[r²SCAN] NbMo₅N₆ in C2/m, +1.5% uniaxial strain along [001]: maximum distance from Mo to its first-shell neighbors = 2.262 angstrom, mean lateral strain ε_lat = -0.339 %
[GGA-PBEsol] WMoMnB₂ in Cmmm: maximum distance from Mo to its first-shell neighbors = 2.327 angstrom
[rev-vdW-DF2] WMo3Se8 in Pmm2, +2.25% uniaxial strain along [100]: maximum distance from Mo to its first-shell neighbors = 2.553 angstrom, mean lateral strain ε_lat = -0.461 %
[GGA-PBE] WMoGe₂Si₂ in Cmmm: maximum distance from Mo to its first-shell neighbors = 2.740 angstrom
[GGA-PBE] WMoO₆ in Amm2, +1.5% uniaxial strain along [010]: maximum distance from Mo to its first-shell neighbors = 1.899 angstrom, mean lateral strain ε_lat = -0.418 %
[r²SCAN] NbW₂Mo in Pm, at 6 GPa: maximum distance from Mo to its first-shell neighbors = 2.771 angstrom, volumetric change = -2.096 %
[r²SCAN] ZrMoSiGe in Pmmm: maximum distance from Mo to its first-shell neighbors = 3.082 angstrom
[r²SCAN] TaNbMo₄P₆ in Cm, -4.5% biaxial strain in the (100) plane: maximum distance from Mo to its first-shell neighbors = 2.457 angstrom, strain along the (100) plane normal = 4.704 %
[GGA-PBEsol] HfMoNi in Imma: maximum distance from Mo to its first-shell neighbors = 2.570 angstrom
[PBE+D3(BJ)] W₃MoS₈ in Pmm2, -3.6% biaxial strain in the (010) plane: maximum distance from Mo to its first-shell neighbors = 2.383 angstrom, strain along the (010) plane normal = 1.251 %
[r²SCAN] VMoGeSi₃ in Amm2, at 4.5 GPa: maximum distance from Mo to its first-shell neighbors = 2.684 angstrom, volumetric change = -2.232 %
[GGA-PBE] Nb2WMo in Cmm2, +1.6% uniaxial strain along [100]: maximum distance from Mo to its first-shell neighbors = 3.278 angstrom, mean lateral strain ε_lat = -0.454 %
[r²SCAN] NbMoN₂ in Imm2, -1.5% biaxial strain in the (001) plane: maximum distance from Mo to its first-shell neighbors = 2.208 angstrom, strain along the (001) plane normal = 0.940 %
[GGA-PBEsol] MoO₃, 2D sheet, +0.75% biaxial strain in its plane (remark: doubtful): maximum distance from Mo to its first-shell neighbors = 2.145 angstrom
[GGA-PBE] TaMo₅ in Cmmm, -1% biaxial strain in the (001) plane: maximum distance from Mo to its first-shell neighbors = 3.208 angstrom, strain along the (001) plane normal = 0.684 %
[GGA-PBEsol] MoFeB₂ in Pmc2₁, +1% biaxial strain in the (100) plane: maximum distance from Mo to its first-shell neighbors = 2.353 angstrom, strain along the (100) plane normal = -0.737 %